First-principles data

formula & space group & method & remark & highest phonon wavenumber at q = 0 (without LO–TO splitting) [1/cm] \\
\hline
tetragonal CaFe$_{2}$Si$_{2}$N & I4/mmm & MACE-MPA-0 (machine-learned potential) & without LO-TO splitting & 807 \\